Calculated properties

## gaseous Mo((CH3)3CNH)((CH3)3CN)(N(CH3)2)2(NH2)
ωB97X-D3(BJ) results
dipole moment μ: 2.23 D

## amorphous InGaZnO4 generated with a cooling rate of 270 K/ps, In atom (with a share of the trapped electrons; neighbours O at 2.19, 2.21, 2.31 and 2.31 Å; nearest metal In at 2.83 Å; 3.45 Å from the defect) at interstitial H (charge -1; as a hydroxyl; nearest metals Ga at 2.5 Å, In at 2.7 Å, Zn at 3.0 Å, In at 3.4 Å and In at 3.5 Å)
HSE06 ΔSCF on r²SCAN geometries results
remark: not checked against measurements; a learned potential made the glass; it may ionize in a larger cell; metals trap two of the electrons, and in HSE06 such forms are almost never as stable as charge +1; without the cell's charged background, about 0.2 eV higher per unit of positive charge
indium 3d core-level binding energy minus its mean value in the film without defects: -0.79 eV

## Si(100)-(2×1) with one OH and one H coadsorbed on each dimer in a non-alternating arrangement along the row, surface O atom (bonded to H and Si, and to Hf of the adsorbate; level with the adsorbate-free surface's top heavy atom; one of 2 alike) beside intact adsorbed HfCl4, coverage 0.85 per nm²
r²SCAN on r²SCAN+rVV10 geometries results
net Bader charge of the oxygen atom in the ground state: -1.48 e
net Bader charge of the core-ionized oxygen atom, core-hole charge included: -0.92 e
difference between the highest and lowest initial-state O 1s shifts of like atoms: 0.09 eV

## a-Si3N4 with 4.3 NH2/nm² and 4.3 NH/nm², reaction Ru(tmm)(CO)3 → Ru(tmm)(CO)2* + CO (Ru(tmm)(CO)3 = tricarbonyl(trimethylenemethane)ruthenium) at a full inhibitor layer of benzotriazole (bound by benzotriazole + NH2* → C6H4N3* + NH3; 3.4 per nm²), less one molecule per cell,, 1.16 nm² cell
rev-vdW-DF2//r²SCAN+rVV10 results
remark: not checked against measurements; its edge-sharing tetrahedra may be unusually reactive; one patch of a glass that a learned potential made; the slab has a lower form
E(adsorbed products) − E(separated reactants): 0.68 eV
reaction energy from the separated reactants to the separated products: 0.81 eV

## PF3 on Ru(0001), 1.02 nm² cell
optB88-vdW//rev-vdW-DF2 results
integral adsorption energy per adsorbate at 6.9 nm⁻² (negative if bound): -1.14 eV

## 3C-silicon carbide (F-43m), zinc replacing carbon, charge +1, 3 unpaired electrons
HSE06 (partly with r²SCAN force constants) + T-matrix results
remark: not checked against measurements; the defect's scattering is probably a little low; a weak resonance can come from the cell's size; leaves out scattering by the defect's spin or reorientation; from a small supercell, whose images affect the defect strongly
resonant frequency of phonon–defect scattering: 4.0 THz

## the gas-phase ion-pair formation e⁻ + MoH2F4 → MoHF4⁺ (rearranged) + H⁻ + e⁻
PBE0-D3(BJ)//ωB97X-D3(BJ) results
remark: not checked against measurements; lacks the spin-orbit correction
minimum energy thermochemically required for the reaction at 0 K: 10.21 eV

## Si30C10O55H30 supercell representing OSG (SiCOH) with 1 terminal methyl per 3 Si, reaction Si-CH3 + HCl → Si-Cl + CH4 of one molecule with one Si-CH3 bond, at one 1.84 Å bond picked as typical, with the attacked Si bonded to 3 O and 1 C, and the leaving C to 3 H and 1 Si at angles of 107°, 113° and 114° to the bond
rev-vdW-DF2 on r²SCAN+rVV10 geometries results
remark: the same calculation in r2SCAN+rVV10 missed its lab check on reaction energies; the glass is a bond-switching model
reaction energy ΔE (from the isolated molecule and bare glass, byproduct released as gas, negative if favorable): -0.93 eV

## dried amorphous SiO2 with strained, exposed Si sites and 1.4 free OH/nm², band of the bend of OH bonded to Si (mixed with the Si-O stretch of OH bonded to Si; the lower in wavenumber of 2 such; one mode per cell), 1.5 nm² cell
r²SCAN+rVV10 results
remark: such values missed their lab check in r2SCAN+rVV10; one small patch, and a learned potential made the glass
harmonic frequency: 835 cm^-1
harmonic vibrational frequency upon H-to-D isotopic substitution: 697 cm^-1

## m-hafnium oxide, carbon replacing oxygen, charge -2, at a 4-fold site of O, C1 symmetry
r2SCAN results
average distance between the defect C atom and 4 neighboring Hf atoms: 2.117 Å
total magnetic moment (spin contribution): 0 Bohr magnetons

## splitting of chemisorbed AlHI into adsorbed AlH and an iodine adatom on Al-terminated θ-CuAl2(001)
harmonic transition-state theory on RPBE//rev-vdW-DF2 results
log10 kf(200 °C) in s⁻¹: 10.3
log10 kf(300 °C) in s⁻¹: 10.7
log10 kf(400 °C) in s⁻¹: 10.9
log10 kb (s⁻¹ per site, unit coverages) at 300 °C: 10.2

## reaction Rh(acac)(CO)2* → Rh(acac)(CO)* + CO* on Rh(111) precovered with 10.2 Si per nm², 1.57 nm² cell, acac: acetylacetonate
optB88-vdW//rev-vdW-DF2 results
remark: the same calculation in rev-vdW-DF2 missed its lab check on clean surfaces' barriers; it binds differently on the clean surface
transition-state energy relative to that on the clean surface, both referenced to the gas phase: 0.79 eV

## amorphous Si2N2O, reaction Si-O + HF → Si-F + H-O of one molecule with one Si-O bond, mean over 3 typical bonds
r²SCAN+rVV10 results
remark: barely checked against measurements; a learned potential made the glass; probably about 0.2 eV too low, to judge by coupled cluster on molecules; at some sites the attacked bond doesn't fully break; at some sites a higher saddle may lie on the way
transition state energy ETS (referenced to the free gas and pristine glass): 1.51 eV
reaction barrier measured from the molecule's most stable state beside the bond: 1.72 eV

## ZB gallium arsenide, fluorine replacing arsenic, charge +1, spin 1/2, about Cs symmetry, nucleus: Ga with 3 As at 2.45 to 2.48 Å, with the most spin
HSE06 results
remark: this charge is never the stable one; the isotropic part lacks core polarization
⁶⁹Ga isotropic hyperfine coupling: 1507 MHz
anisotropic part (A∥ − a_iso)/2 of the ⁶⁹Ga hyperfine interaction: 79.5 MHz

## Hf(OtBu)4 adsorbed on bare Mo(110), coverage 0.65 per nm², intact
vdW-DF2 results
shortest Hf_ads–Mo_surf bond distance: 2.88 Å

## clean Si0.5Ge0.5(001)-2×1, strained to the lattice of Si (−2.0%), reaction AsH3(g) → AsH2* + H* (dissociative adsorption; AsH2 goes to the Ge atom and H to the Si atom) at the two atoms of one dimer (bare Si and bare Ge), 2.36 nm² cell
RPBE//r²SCAN+rVV10 results
remark: r2SCAN+rVV10 missed its lab check on barriers; a higher saddle may lie on the way; one random arrangement of the alloy
TS energy vs. separated reactants: 0.64 eV
reverse activation energy: 2.14 eV

## Ge(100)-(2×1):H,OH (one of each per dimer, OH at the same end of every dimer in a row), gain peak (mostly the O-H stretch of OH bonded to Ge and Hf) in the infrared difference spectrum (after less before, reacting groups only, field normal to the surface, 20 cm-1 line width) of the step O-H* + HfCl4 → O-HfCl3* + HCl, 1.3 nm² cell
r²SCAN+rVV10 results
remark: not checked against measurements; this method's intensities are noisy on Si and Ge, and weak ones by twofold or more; the product may have lower forms
increase in infrared intensity per cell (equivalent single line of the same height): 20 km/mol

## reaction Al(CH3CH(CH2)CH3)(N(CH3)2)* → Al(N(CH3)2)* + CH3CH(CH2)CH3* on Al-terminated Al3Ti(110)
harmonic transition-state theory on RPBE//rev-vdW-DF2 results
remark: a lower minimum than the products' lies just after the saddle
log10 kb (s⁻¹ per site, unit coverages) at 300 °C: 11.3

## Heusler Ni2ZrGa, r2SCAN structure
HSE06 + Boltzmann transport with a constant relaxation time results
remark: the same calculation in r2SCAN missed its lab check on Hall coefficients for a constant mean free path; the lattice has imaginary phonons at 295 K in one or more functionals; the mean Hall coefficient's sign depends on the scattering that is assumed
low-field ordinary Hall constant at 295 K (positive if hole-like): 0.706 ×10⁻¹⁰ m³/C

## gaseous Ge(SH)⁺, singlet, cation of: (sulfanyl)germanium
ωB97X-D3(BJ) results
zero-point vibrational energy (ZPVE): 0.230 eV

## La3Pd4Ge4 (Immm), r2SCAN structure, axes a < b < c
LAK results
G/A (ballistic) across (001): 0.245 ×10¹⁵ S/m²
G/A (ballistic) across (100): 0.505 ×10¹⁵ S/m²
G/A (ballistic) across (010): 0.402 ×10¹⁵ S/m²
G/A (ballistic) across (110): 0.460 ×10¹⁵ S/m²
G/A (ballistic) across (101): 0.503 ×10¹⁵ S/m²
G/A (ballistic) across (011): 0.400 ×10¹⁵ S/m²

## rutile TiO2, (111) film at +3% biaxial strain, space group Cc, the ideal rutile cell's axes a ≤ b
PBEsol on r²SCAN+rVV10 geometries results
remark: not checked against measurements
mean Born effective charge Z*aa of Ti: 5.72 e
average Born effective charge of Ti along the b axis: 5.72 e
average Born effective charge of Ti along the c axis: 7.46 e
mean Born effective charge Z*aa of O: -2.86 e
average Born effective charge of O along the b axis: -2.86 e
average Born effective charge of O along the c axis: -3.73 e

## H/Si0.25Ge0.75(001)-(2×1) (covered except at the reacting site), band of the Si-Ge stretch of GeH3 bonded to Si (mixed with the motion of the slab's own bonds; 2 modes per cell) at the reacting site after the step Ge2H6(g) → GeH3* + GeH3* (at the two atoms of one dimer (bare Si and bare Si)), 2.5 nm² cell
r²SCAN+rVV10 results
remark: the product may have lower forms
mean bond length ⟨r⟩ of the stretching bonds: 2.372 Å
bond-projected interatomic force constant in Cartesian coordinates: 8.6 eV/Å²
assigned motion's contribution to the vibrational band: 53 %

## alpha-alumina (R-3c), boron replacing oxygen
r²SCAN with HSE06 band edges results
remark: a charge may not be stable; the host's gap may be too narrow
transition level ε(2+/+) measured from the VBM: 4.44 eV
transition level ε(2+/+) measured down from the CBM: 3.67 eV
transition level ε(+/0) measured from the VBM: 4.61 eV
transition level ε(+/0) measured down from the CBM: 3.50 eV

## dissociation of WI⁻ into W⁻ and I in the gas phase
ωB97M-V//ωB97X-D3(BJ) results
remark: not checked against measurements; includes a large, rough spin-orbit shift; a ground state's spin is unsure
ΔE_diss(0 K): 3.61 eV

## one Cu adatom on Cu(111) with substitutional Ge at x = 0.25 in the first atomic layer
transition-state theory on RPBE with r²SCAN+rVV10's prefactor results
remark: not checked against measurements; the added element's arrangement is assumed
per-path rate constant for hopping in the lowest-barrier direction at 25 °C: 3e+10 s⁻¹
per-path rate constant for hopping in the lowest-barrier direction at 100 °C: 6.7e+10 s⁻¹

## a-In–Ga–Zn–O with cation ratio In:Ga:Zn = 3:1:1, In atom (with a share of the trapped electrons; neighbours O at 2.19, 2.20, 2.23 and 2.24 Å; nearest metal In at 2.99 Å; 1.92 Å from the defect) at an O vacancy holding one H (charge -1; as H on metal; the missing O was bonded to 3 In; nearest metals In at 1.8 Å, In at 1.9 Å, In at 2.1 Å, Ga at 3.5 Å and In at 3.7 Å)
r2SCAN results
remark: not checked against measurements; a learned potential made the glass; it may ionize in a larger cell; metals trap two of the electrons, and in HSE06 such forms are almost never as stable as charge +1; without the cell's charged background, about 0.2 eV higher per unit of positive charge; with the core hole its sign may differ
initial-state In 1s binding energy relative to the average for indium in the defect-free film: 0.14 eV
ΔEB(In 1s, initial state) with respect to the same site in the defect-free cell: -0.04 eV

## product complex for Si(OCH3)3(CH2CH2CH3) + HOSiH2OSiH2OH → Si(OCH3)2(CH2CH2CH3)(OSiH2OSiH2OH) + CH3OH in the gas phase, singlet; second reactant: a molecular model of a pair of neighbouring silanols; surface modeled: silica
ωB97X-D3(BJ) results
hydrogen–oxygen distance for the bond that the reaction forms: 0.98 Å
H-O Mayer bond order (bond formed by the reaction): 0.94

## Cu_6 on clean AlN(10-10), unreacted with the surface
rev-vdW-DF2 results
remark: the same calculation in r2SCAN+rVV10 missed its lab check; the flat form isn't level
energy of the heaped or upright form less the flat-lying form: 0.15 eV

## HMe-amd adsorbed on Co/Si-terminated CoSi(100), HMe-amd: N,N'-dimethylacetamidine
detailed balance with unit sticking on optB88-vdW//rev-vdW-DF2 results
remark: the same calculation in rev-vdW-DF2 missed its lab check on binding energies
base-10 logarithm of the desorption rate constant in s⁻¹ at 200 °C: 0.0
base-10 logarithm of the desorption rate constant in s⁻¹ at 300 °C: 3.4
base-10 logarithm of the desorption rate constant in s⁻¹ at 400 °C: 5.7